Calculations on polar orthorhombic (Pca21) ZrO2 with Sc on 12.5% of the cation sites and Nb on 12.5% of the cation sites (fully relaxed, one Zr24Sc4Nb4O64 SQS, uniform switching through the tetragonal P4_2/nmc structure) with r²SCAN+rVV10 (remark: this method missed its lab check; real films switch at far lower fields) yield an intrinsic coercive field for forward switching, from the steepest slope of the energy path of 9.1 MV/cm and an intrinsic coercive field for backward switching, from the steepest slope of the energy path of 10.0 MV/cm.
With r²SCAN+rVV10, we obtain for SiMe3(OEt) adsorbed on amorphous SiO2 with 4.1 Si-CH3 per nm² (molecular adsorption, coverage 0.69 nm⁻²) (remark: not checked against measurements; one small patch, and a learned potential made the glass) an energy of adsorption, negative when adsorption is favorable of -0.58 eV.
With r2SCAN, we obtain for Al on C's site next to B on C's site in C [Fd-3m] (charge 0, C3v symmetry, atom: the defect's B, with 3 C and 1 Al as neighbours) an on-site force constant along the stiffest axis (all other atoms fixed) of 42.7 eV/Å², a second-largest eigenvalue of the single-atom Hessian (all other atoms frozen) of 41.9 eV/Å² and a lowest eigenvalue of the single-atom Hessian (all other atoms frozen) of 30.5 eV/Å².
With r²SCAN+rVV10, we obtain for the band of the Si-Si stretch of SiH2 bonded to two Si (mixed with the Si-Si stretch of SiH3 bonded to Si; motion of the slab's own bonds; one mode per cell) at the reacting site after the step Si2H6(g) → Si2H5* + H* (at an adatom and the nearest rest atom (bare Si and bare Si)) on clean Si(111)-2×2 with adatoms (slab model with a cell area of 1.5 nm²) (remark: not checked against measurements; this method's intensities are noisy on Si and Ge, and weak ones by twofold or more; the product may have lower forms) an integrated IR absorption intensity per cell, polarised along the surface normal of 0.0 km/mol.
Calculations on the (001) surface of antipolar orthorhombic (Pbca) HfO2 (long axis a, with water at a chemical potential of -1.0 eV from a free molecule's energy at 0 K, lowest termination found) with r²SCAN+rVV10 (remark: this method missed its lab check) yield a surface energy of 1.36 J/m².
With LDA on r²SCAN+rVV10 geometries, we obtain for a free-standing (111) film of 5 cation layers cut from polar orthorhombic (Pca21) ZrO2 (polar axis c, with 4 H2O taken up on each face per 46 Å² cell) (remark: not checked against measurements; some molecules are loosely bound and turn easily; sensitive to the arrangement of H) a vacuum-level shift on going from the negatively to the positively polarised face of -2.94 eV.
Calculations on the Si adatom on Si-terminated C54 TiSi2(111) (ideal cut, with a the shortest axis and c the longest) with r²SCAN + transition-state theory with r²SCAN vibrations (remark: this method missed its lab check on pure metals' adatoms; another, rearranged cut of this plane is lower; the path runs obliquely to this direction) yield a log10 of the defect diffusion coefficient in cm²/s at 300 °C perpendicular to [-110] of -7.9, a log10 [δ_sD_s (cm³/s)] across [-110], 100 °C, stoichiometric compound of -23.9, a log10 [δ_sD_s (cm³/s)] across [-110], 300 °C, stoichiometric compound of -19.0 and a log10 [δ_sD_s (cm³/s)] across [-110], 400 °C, stoichiometric compound of -17.6.
With HSE06 (partly with r²SCAN force constants) + T-matrix, we obtain for Br on O's site in α-Al2O3 [R-3c] (charge +1) (remark: not checked against measurements; the defect's scattering is probably a little low; a weak resonance can come from the cell's size) a resonance frequency for phonon scattering of 4.0 THz.
With r2SCAN, we obtain for a Zn atom (bonded to 4 O; 2.42 Å from the defect) at interstitial H (charge -1; as a hydroxyl; nearest metals Zn at 2.3 Å, Zn at 2.4 Å, Ga at 3.0 Å, In at 3.0 Å and Zn at 3.0 Å) in InGaZnO4 (amorphous, low density, 5.53 g/cm³) (remark: such values missed their lab check; a learned potential made the glass; metals trap two of the electrons, and in HSE06 such forms are almost never as stable as charge +1; includes a lasting rearrangement of the glass; the sign means little, as η is near 1) a C_Q (e²qQ/h) of ⁶⁷Zn of -3.8 MHz and an asymmetry parameter of the nuclear quadrupole interaction of 0.92.
Calculations on Rh [Fm-3m] (in biaxial tension in (110), equal strains in the plane, free along its normal) with r2SCAN (remark: not checked against measurements; run without spin, though a magnetic state lies lower at the highest stress; approximate; only a few wavevectors were tested) yield a soft-phonon-limited theoretical strength (true stress) of 31.5 GPa and a biaxial ε_eng at instability onset of 8.3 %.
Calculations on the reaction CH2CNC* → CH2C* + CN* on Co(0001) with RPBE//rev-vdW-DF2 (remark: not checked against measurements) yield an energy change of the surface reaction, each species adsorbed on its own of -0.83 eV.
With harmonic transition-state theory on RPBE//rev-vdW-DF2, we obtain for the dissociation step *Al(CH3)3F → *Al(CH3)2F + *CH3 on the (111) facet of Mo (remark: no saddle, as the path falls straight to the products) a log10(k1/s⁻¹), forward step, T = 200 °C of 10.6, a log10(k1/s⁻¹), forward step, T = 300 °C of 11.0, a log10(k1/s⁻¹), forward step, T = 400 °C of 11.2 and a log10 of the reverse reaction rate per site in s⁻¹ at unit coverages and 300 °C of -0.5.
With HSE06-D3(BJ)//r²SCAN+rVV10, we obtain for the reaction O-H* + RuCp2 → O-Ru(C5H5)* + CpH (RuCp2 = bis(cyclopentadienyl)ruthenium) on β-Si3N4(0001) with surface group densities of 6.0 nm⁻² (OH) and 6.0 nm⁻² (NH) (1.50 nm² periodic slab model) (remark: not checked against measurements; the slab has a lower form) a reaction energy from the separated reactants to the adsorbed products of 0.68 eV, a reaction energy between isolated reactants and isolated products of 2.15 eV and an E_des of the gaseous product of 1.47 eV.
With rev-vdW-DF2, we obtain for the reaction TiBr4* + Si* → TiBr3* + SiBr* on Si-terminated TiSi(210) (axes b < c < a) a d(Ti–Br) at the transition state for the bond being cleaved of 3.29 Å, a forming Br-Si bond distance at the TS of 2.36 Å, an abs(ν_imag) at the TS, rigid slab of 57 1/cm, a q_Bader(ads) at the TS of -0.79 e and an E_ZPE(TS) − E_ZPE(IS) of 0.00 eV.
With HSE06, we obtain for Hf0.5Zr0.5O2:Ce (9.38 cat%) in the monoclinic P21/c phase (zero pressure, one Zr15Hf14Ce3O64 SQS) (remark: not checked against measurements) a smallest pseudocubic lattice constant of 5.183 Å, a bpc (apc ≤ bpc ≤ cpc) of 5.205 Å and a maximum pseudocubic lattice parameter of 5.359 Å.
Calculations on adsorbed CH3C(CH2)NH on Ni/Si-terminated NiSi(111) with optB88-vdW//rev-vdW-DF2 (remark: the same calculation in rev-vdW-DF2 missed its lab check) yield a formation energy (gas-phase references: CH4, NH3, H2) of 1.16 eV.
Calculations on Na2CdSn [No. 194] (geometry optimized at the r²SCAN level) with r²SCAN with spin–orbit coupling + Boltzmann transport with a constant mean free path (remark: not checked against measurements; its Fermi surface is small, so slight doping could change this greatly) yield a three-axis average of the transverse orbital MR at a field-mean free path product of 100 T nm of 3.1 %, a three-axis average of the transverse orbital MR at a field-mean free path product of 1000 T nm of 180 %, an orbital Δρ/ρ (B ∥ I, three-axis average, Bℓ = 100 T nm) of 0.056 % and an orbital Δρ/ρ (B ∥ I, three-axis average, Bℓ = 1000 T nm) of 0.79 %.
With r²SCAN+rVV10//rev-vdW-DF2, we obtain for the H-transfer step from adsorbed CH3NH2 to the Ru(0001) surface, CH3NH2* → CH3NH* + H* (remark: not checked against measurements) an energy change of the surface reaction, each species adsorbed on its own of -0.25 eV.
Calculations on Cl segregant at the Ta-terminated Cu(111)/WC-type TaN(0001) coincidence interface (minimum-energy interstitial site, 1 solute atom/0.66 nm², supercell matching 4:3 surface cells, rotation θ = 30°, ε(TaN) = -0.6%, -0.6%) with r2SCAN (remark: not checked against measurements; an idealized interface, with no sites tried inside the TaN) yield a ΔE_seg (bulk Cu substitutional reference, negative = exothermic segregation) of 0.60 eV.
Calculations on the gas-phase oxidative addition of H2 to IrH(CO)3 to form IrH3(CO)3 with transition-state theory with Eckart tunneling on ωB97M-V//ωB97X-D3(BJ) (remark: this method missed its lab check on rates; may be far slower at low pressure) yield a log₁₀[k∞(100 °C)/(cm³ molec⁻¹ s⁻¹)] of -11.3, a log₁₀[k∞(200 °C)/(cm³ molec⁻¹ s⁻¹)] of -11.0, a log₁₀[k∞(300 °C)/(cm³ molec⁻¹ s⁻¹)] of -10.9 and a log₁₀[k∞(400 °C)/(cm³ molec⁻¹ s⁻¹)] of -10.7.
With LAK on r²SCAN geometries, we obtain for an O atom (bonded to 3 In and 1 Ga at 1.83 to 2.49 Å) in In-Ga-O in the amorphous phase (In:Ga at. ratio 2:1) (pristine, quenched model 1) (remark: such values missed their lab check; a learned potential made the glass) a ¹⁷O quadrupolar coupling constant C_Q of 3.73 MHz.
Calculations on the aqueous cleavage of the Si-N bond of SiF3-N(SiH3)2 (a cluster model of silicon nitride) by HCl (3 further explicit waters, etchant at 1 mol/L, its parts already together, associative path) with ωB97M-V/C-PCM//B3LYP-D4 (remark: this method missed its lab check; ωB97M-V's Si-N barriers are far below those from measured etch rates) yield a maximum Gibbs energy rise from the reactants or any minimum to a later transition state at 25 °C of 65.4 kJ mol⁻¹ and a log10(k_Eyring/s⁻¹) per bond at 25 °C with 1 mol/L pre-associated etchant of 1.3.
With harmonic transition-state theory on RPBE//rev-vdW-DF2, we obtain for the reaction [CH3][N]1[SiH]2[N]([CH3])[C]12[CH3]* → cyclo[C(CH3)(NCH3)N(CH3)SiH]* on Ir(111) (remark: it probably has a faster way to split; further bonds break past the saddle) a log10 of the reaction probability per incident gas molecule at 300 °C of 0.0.
With r²SCAN+rVV10, we obtain for Mo_5 on NH-terminated TiN(111), NH filling every site of the next N layer (remark: an idealized termination; this method missed its lab check; reactions weren't searched for, so a lower one may exist) an energy of a surface-bond-breaking form relative to the ground-state intact form of -2.89 eV.
Calculations on Be and Si co-doped wurtzite AlN (16.7% and 16.7% of cation sites, respectively) (zero pressure, one Al32Be8Si8N48 SQS) with r2SCAN (remark: the same calculation in r2SCAN+rVV10 missed its lab check) yield a kt^2 of 4.1 %.
With PBEsol, we obtain for tetragonal (P42/nmc) HfO2 with Ba on 3.12% of the cation sites and compensating vacancies on 1.56% of the O sites (clamped to the polar phase's (111) plane at 0% biaxial strain, in its own lowest orientation, one quasi-random Hf31BaO63 cell) (remark: not checked against measurements; the tetragonal cell is distorted, and is tetragonal only on average) a smallest pseudocubic lattice constant of 5.089 Å, a bpc (apc ≤ bpc ≤ cpc) of 5.096 Å and a maximum pseudocubic lattice parameter of 5.115 Å.
Calculations on an isolated pair of neutral He and Y atoms (lowest electronic state found, relative to the separate atoms) with scalar-relativistic PBE0 (remark: not checked against measurements) yield a pair potential V(r) at r = 1.3 Å of 7.145 eV, a pair potential V(r) at r = 1.4 Å of 4.775 eV, a pair potential V(r) at r = 1.5 Å of 3.187 eV, a pair potential V(r) at r = 1.6 Å of 2.140 eV, a pair potential V(r) at r = 1.8 Å of 1.024 eV and a pair potential V(r) at r = 2 Å of 0.569 eV.
With B2GP-PLYP-D3(BJ)//ωB97X-D3(BJ), we obtain for the gas-phase dissociative ionization e⁻ + PdCp(allyl) → Pd(allyl)⁺ + Cp + 2 e⁻ (remark: not checked against measurements) a thermodynamic energy threshold E_thr at 0 K of 9.69 eV.
With r²SCAN+rVV10, we obtain for rutile TiO2 with 1 Mg for Ti and 1 O vacancy in 8 formula units (lowest arrangement found, (101) film clamped to the lattice of IrO2, space group P1) (remark: not checked against measurements; for one orientation of the dopants) an energy of the strained cell relative to the stress-free cell of 12.5 meV per formula unit, an in-plane stress (σxx + σyy)/2 (tensile positive) of -4.0 GPa, an in-plane strain imposed via the basal lattice parameter (positive = tensile) of -2.72 % and an in-plane misfit strain from the c lattice constant (tensile positive) of 5.99 %.
Calculations on gaseous FeBr(CO)3 (name: bromotricarbonyliron) with PBE0-D3(BJ)//ωB97X-D3(BJ) (remark: a ground state's spin is unsure) yield an electronic energy difference E(quartet) − E(doublet) of 0.06 eV.
Calculations on the gas-phase reaction Ti(OtBu)4 → Ti(OtBu)3 + OtBu with a collision-limit estimate on r²SCAN-D4//PBE0-D3(BJ) (remark: not checked against measurements) yield a log10 k∞ (s⁻¹), upper bound, 200 °C of -23.3, a log10 k∞ (s⁻¹), upper bound, 300 °C of -15.3 and a log10 k∞ (s⁻¹), upper bound, 400 °C of -9.7.